First-principles data

amorphous InGaZnO₄, Ga atom (bonded to 4 O; 3.55 Å from the defect) at an O vacancy holding two H (charge +2; as one H on metal and a hydroxyl; the missing O was bonded to 2 Ga and 1 Zn; nearest metals Ga at 2.0 Å, Zn at 2.1 Å, Ga at 2.5 Å, Ga at 3.1 Å and In at 3.4 Å)
functional: LAK on r2SCAN geometries
remark: such values missed their lab check; a learned potential made the glass
C_Q (e²qQ/h) of ⁷¹Ga: 19.7 MHz

amorphous oxide of Ga and Zn in the atomic ratio 5:1, Ga atom (bonded to 4 O; 3.68 Å from the defect) at interstitial H (charge -1; as H on metal; nearest metals Ga at 1.5 Å, Ga at 2.0 Å, Ga at 3.2 Å, Zn at 3.3 Å and Ga at 3.6 Å)
functional: r2SCAN
remark: such values missed their lab check; a learned potential made the glass; usually not the lowest form at this charge; includes a lasting rearrangement of the glass
C_Q (e²qQ/h) of ⁷¹Ga: 22.2 MHz
η_Q: 0.72

amorphous phase of In-Ga-Zn-O with 4:2:3 cation stoichiometry, Ga atom (bonded to 4 O; 3.84 Å from the defect) at an O vacancy holding two H (charge +2; as one H on metal and a hydroxyl; the missing O was bonded to 2 In and 2 Ga; nearest metals Ga at 1.8 Å, Ga at 2.2 Å, In at 2.4 Å, In at 2.5 Å and Zn at 3.5 Å)
functional: LAK on r2SCAN geometries
remark: such values missed their lab check; a learned potential made the glass
C_Q (e²qQ/h) of ⁷¹Ga: -10.3 MHz

amorphous phase of In-Ga-Zn-O with 1:3:2 cation stoichiometry, Ga atom (bonded to 4 O; 2.87 Å from the defect) at interstitial H (charge +1; as a hydroxyl; nearest metals Zn at 2.4 Å, In at 2.5 Å, In at 2.8 Å, Ga at 2.9 Å and Zn at 2.9 Å)
functional: HSE06 on r2SCAN geometries
remark: such values missed their lab check; a learned potential made the glass
C_Q (e²qQ/h) of ⁷¹Ga: 33.8 MHz